Calculated properties

r²SCAN+rVV10 run on Br₂CaClK in #63 finished: distance to the next valence band = 0.08 eV
r²SCAN+rVV10 run on RbNa2LaCl6 in R3 finished: distance to the next valence band = 0.00 eV
r²SCAN+rVV10 run on C₂₄H₁₂F₈I₂N₆O₂ in #2 finished: distance to the next valence band = 0.00 eV
r²SCAN+rVV10 run on BrClK in #12 finished: distance to the next valence band = 0.07 eV
r²SCAN+rVV10 run on Br₄Cs₂Se in #139 finished: distance to the next valence band = 0.83 eV
r²SCAN+rVV10 run on ordered AgI₀.₈Cl₀.₂ in #160 finished: distance to the next valence band = 0.00 eV
r²SCAN run on MgGaF5 in C2221 finished: distance to the next valence band = 0.00 eV
r²SCAN run on ErHPo in #187 finished: distance to the next valence band = 0.11 eV
r²SCAN+rVV10 run on ordered Na₀.₈Li₀.₂Br in #12 finished: distance to the next valence band = 0.00 eV
r²SCAN run on N₂NaTa in #166 finished: distance to the next valence band = 0.00 eV
r²SCAN run on BaSrGeO4 in P21/m finished: distance to the next valence band = 0.16 eV
r²SCAN run on CuLaS₃Sn in #62 finished: distance to the next valence band = 0.00 eV
r²SCAN run on Li5GaO4 in Pbca finished: distance to the next valence band = 0.00 eV
r²SCAN+rVV10 run on Cl₄ORb₂Se in #63 finished: distance to the next valence band = 0.00 eV
r²SCAN+rVV10 run on C6H10 in P-1 finished: distance to the next valence band = 0.28 eV
r²SCAN run on Ca₃Mg₅O₂₄Si₈ in #1 finished: distance to the next valence band = 0.08 eV
r²SCAN run on AsBaClO₂ in #63 finished: distance to the next valence band = 1.16 eV
r²SCAN run on MgN₂Ti in #141 finished: distance to the next valence band = 0.00 eV
r²SCAN+rVV10 run on In₅S₆Tl in #11 finished: distance to the next valence band = 0.34 eV
r²SCAN run on ILiO₆Pb₂ in #12 finished: distance to the next valence band = 0.18 eV
r²SCAN+rVV10 run on HfS₄Sr₂ in #11 finished: distance to the next valence band = 0.20 eV
r²SCAN+rVV10 run on KGaI4 in P21/c finished: distance to the next valence band = 0.03 eV
r²SCAN+rVV10 run on C₁₃H₁₇NO₂Se in #2 finished: distance to the next valence band = 0.02 eV
r²SCAN+rVV10 run on AcHI₂ in #160 finished: distance to the next valence band = 0.29 eV